With PBEsol on HSE06 geometries, we obtain for an oxygen-for-arsenic substitution in GaAs (gallium monoarsenide) (charge 0, spin 1/2, about C3v symmetry, nucleus: As with 4 Ga at 2.45 to 2.46 Å, 6.21 Å from the atom with the most spin, mean of 3 alike) (remark: this charge is never the stable one; the isotropic part lacks core polarization; in a test radical the isotropic part was over 25% off the all-electron value) an isotropic ⁷⁵As hyperfine coupling a of 53.9 MHz and an axial ⁷⁵As hyperfine coupling b (A∥ = a + 2b) of 5.02 MHz.